PBEsol gives Ag₃Au₃Sn₂ (Pmm2) a formation energy from the elements of -0.08 eV per atom.
r2SCAN+rVV10 gives Ge2SbGaTe5 (P3m1) (remark: doubtful: it includes the strain energy of another functional's geometry) a formation energy from the elements of -0.10 eV per atom.
SCAN gives Pb3ZrTi2O9 (Pm) (remark: doubtful: it includes the strain energy of another functional's geometry) a formation energy from the elements of -2.66 eV per atom.
PBEsol gives Co₃Ge₂SiTi₃ (P-62c) (remark: doubtful: it includes the strain energy of another functional's geometry) a formation energy from the elements of -0.71 eV per atom.
r2SCAN gives GaO₃Sc (R32) (R32 order with 12% unlike pairs) (remark: doubtful: it includes the strain energy of another functional's geometry) a formation energy from the elements of -2.95 eV per atom.
PBEsol gives Pb2HfSnO6 (P4mm) a formation energy from the elements of -2.08 eV per atom.
rev-vdW-DF2 predicts that ordered Sn₀.₅Ge₀.₅Se (Pmc2₁) has a formation energy from the elements of -0.35 eV per atom.
vdW-DF-C09 predicts that Pb7C3Ge4 (R3m) has a formation energy from the elements of 0.95 eV per atom.
rSCAN gives MoNiSi (F-43m) a formation energy from the elements of -0.03 eV per atom.
rev-vdW-DF2 gives HfZrNbSe6 (P3m1) a formation energy from the elements of -1.16 eV per atom.
SCAN gives C₃GeSi₄ (Pmm2) (remark: doubtful: it includes the strain energy of another functional's geometry) a formation energy from the elements of 0.37 eV per atom.
LDA gives NiWO4 (Cmmm) (spins ferromagnetic) (remark: doubtful: it includes the strain energy of another functional's geometry) a formation energy from the elements of -1.86 eV per atom. In the lab, NiWO4 (P2/c) shows a formation enthalpy of -270.9 kcal/mol (298 K).